single Cu adatom at an A-type step on Cu(111) with Ti in every other edge site by RPBE (remark: the same calculation in r2SCAN+rVV10 missed its lab check on metal adatoms; the added element's arrangement is assumed) -> step-foot adsorption energy, E_ads = E(slab+atom) − E(slab) − E(atom) -2.915 eV